According to r2SCAN meta-GGA, P impurity at the Σ27 (115)/[1-10] symmetric tilt grain boundary in fcc Cu (1.0 solute atoms per nm²) (remark: this method missed its lab check; may depend on the cell's size) has a segregation energy at the most stable site, relative to the most stable site in bulk Cu (negative = bound) of -0.28 eV.